[DFT-HSE06] CaO₆OsRa in P312: calculated E_gap = 2.39 eV
[DFT-r2SCAN] AuGeMg₂ in Pmmn: free-carrier plasma frequency = 6.79 eV, RMS Fermi velocity = 11.9 ×10⁵ m/s, ρλ = 13.5 ×10⁻¹⁶ Ω m², plasma frequency along the direction where it is lowest = 5.47 eV, ħω_p (max) = 8.08 eV, ρ × λ (best axis) = 10.5 ×10⁻¹⁶ Ω m²
[DFT-HSE06] Ba2GaBiP in P21/m: calculated E_gap = 0.00 eV
[DFT-r2SCAN] CaO₈P₂Pu in C2/m: volume = 13.5 A^3/atom
[DFT-r2SCAN] HfZrPd6 in P63/mmc: Fermi-level density of states = 0.17 per eV per atom
[r²SCAN + SOC] CsHKP in P3m1: spin splitting of the valence band = 22 meV, SOC-induced conduction-band spin splitting = 0.00 meV
[r²SCAN+rVV10] C₂₂H₃₀N₂O₁₂ in P1̄: ΔH_f = -0.48 eV atom⁻¹
[DFT-r2SCAN] CaRh5Sb2 in Immm: electric field gradient V_zz at Ca = 1.73 ×10²¹ V/m², EFG asymmetry parameter η at the Ca site = 0.03, Ca NQCC (absolute value) = 1.71 MHz, highest ν_NQR(Ca) = 0.366 MHz, electric field gradient V_zz at Sb = 12.5 ×10²¹ V/m², EFG asymmetry parameter η at the Sb site = 0.65
[DFT-r2SCAN] Ti4C3As in P63/mmc: unscreened Drude plasma frequency ħω_p = 3.49 eV, smallest principal Drude plasma energy ħω_p = 3.38 eV, first (lowest) plasmon energy = 12.27 eV, solar absorptance at zero transmittance = 45 %, T_vis of a 10 nm film = 26 %, energy width ΔE of the hyperbolic window = 0.00 eV
[DFT-r2SCAN] MnNi₆Rh in P4/mmm: spontaneous magnetization = 1.21 T, spin polarization at the Fermi level = -69 %
[DFT-r2SCAN] Mn2NiGaC in P4/mmm: Mn 3d projected DOS at the Fermi level (states/eV per Mn atom) = 0.52, Ni 3d projected DOS at the Fermi level (states/eV per Ni atom) = 0.53, Ga 4s projected DOS at the Fermi level (states/eV per Ga atom) = 0.048, Ga 4p projected DOS at the Fermi level (states/eV per Ga atom) = 0.15, C 2p projected DOS at the Fermi level (states/eV per C atom) = 0.22
[r²SCAN+rVV10] C17H20F2N4O3S in P1: C11 = 19.1 GPa, C12 = 9.0 GPa, C13 = 9.5 GPa, C22 = 31.8 GPa, C23 = 19.2 GPa, C33 = 27.3 GPa
[DFT-r2SCAN] B₂BaGeSe₆ in P1: energy separation ΔE to the next valence band = 0.16 eV
[r²SCAN+rVV10] As₃La₄Se in I4/mmm: number of electrons in occupied 5d states per La atom = 1.9, number of electrons in occupied 4f states per La atom = 0.2, E_F-referenced center of mass of the occupied La 4f partial DOS = -2.16 eV, number of electrons in occupied 4s states per As atom = 1.5, E_F-referenced center of mass of the occupied As 4s partial DOS = -10.34 eV, number of electrons in occupied 4p states per As atom = 3.8
[r²SCAN+rVV10] AuORb₄ in Cmcm: volume = 40.8 A^3/atom
[DFT-r2SCAN] Fe₅Ir₆Rh in Cmmm: magnetization M = 0.00 μB/atom
[r²SCAN+rVV10 shifted to the HSE06 gap] P-AuBr: long-wavelength limit of the optical refractive index n_∞ = 2.43, ion-clamped dielectric constant = 5.91, refractive index at 589 nm = 2.60, static electronic birefringence = 0.081, birefringence at 589 nm = 0.153, absorption threshold for vertical transitions at α = 1 μm⁻¹ = 2.97 eV
[DFT-r2SCAN] Nb6InAl in Pm-3: average Nb Bader charge = 0.15 e, average In Bader charge = -0.88 e, average Al Bader charge = -0.02 e
[DFT-r2SCAN] AgTiZn₄ in P6/mmm: volume dependence of the magnetic moment, ∂ln m/∂ln V = 5.42, bulk modulus B = 101 GPa
[DFT-r2SCAN] Sc2Ir3PtSi4 in P-4m2: volume = 15.9 A^3/atom
[r²SCAN + SOC] AcO₈RbS₂ in P1̄: spin splitting of the valence band = 0.00 meV, spin-splitting coefficient α_VB = 0.00 eV Å, SOC-induced conduction-band spin splitting = 0.00 meV, spin-splitting coefficient α_CB = 0.00 eV Å
[DFT-r2SCAN] ScCmO4 in P4/mmm: number of electrons in occupied 2p states per O atom = 4.7, E_F-referenced center of mass of the occupied O 2p partial DOS = -2.70 eV
[DFT-r2SCAN] Zr4FePt in I422: energy width ΔE of the hyperbolic window = 0.00 eV, interband ε_2 averaged over 800–2500 nm = 60
[DFT-r2SCAN] PdRuZr₂ in P4/mmm: ρλ product along the least favorable axis = 10.2 ×10⁻¹⁶ Ω m²